Computed values

Within r2SCAN, CoFe3Mn (Cm, monoclinic) (remark: doubtful) is found to have a lowest optical phonon frequency at Γ (imaginary shown as negative) of 146.7 cm^-1.
PdMoTiHf (P4mm, tetragonal) was studied in PBEsol, where its lowest optical phonon frequency at Γ (imaginary shown as negative) equals 102.8 cm^-1.
Within PBEsol, AlCrTaC (P-6m2, hexagonal) is found to have a lowest optical phonon frequency at Γ (imaginary shown as negative) of 71.65 cm^-1.
Ni6Ti7 (R-3m, rhombohedral) was studied in SevenNet-l3i5 (machine-learned potential), where its lowest optical phonon frequency at Γ (imaginary shown as negative) equals 61.49 cm^-1.